First-principles data

Q: What does DFT (PBEsol) give for K2RbAsF6 in Fm-3m?
A: The median optical transition energy is 9.473 eV.

Q: What does TASK give for Cs6BiSbTe6 in R3m?
A: The median optical transition energy is 6.233 eV.

Q: What does DFT (r2SCAN) give for PbMg2Cl6 in P-31m (+3.38% shear strain between [1-100] and [11-20])?
A: The median optical transition energy is 9.754 eV, the energy relative to the unstrained structure is 1.567 meV/atom and the τ_shear is 0.595 GPa.

Task: estimate the r²SCAN+rVV10 result for orthorhombic Sb2Se3 in Pnma.
Answer: median optical transition energy 2.880 eV

Task: estimate the DFT (r2SCAN) result for fergusonite lutetium orthoniobate in C2/c.
Answer: median optical transition energy 8.772 eV

Task: estimate the rVV10 result for SrPbPBr in Pmm2.
Answer: median optical transition energy 3.370 eV

Q: What does DFT (r2SCAN) give for SrO2 in Pnma (-1.6% biaxial strain in the (001) plane)?
A: The median optical transition energy is 10.08 eV and the average in-plane stress (σ_xx + σ_yy)/2 (tensile > 0) is -1.481 GPa.

Task: estimate the rMS-RPBEl result for tetragonal SrSnO3 in I4/mcm (-3.6% uniaxial strain along [110]).
Answer: median optical transition energy 9.301 eV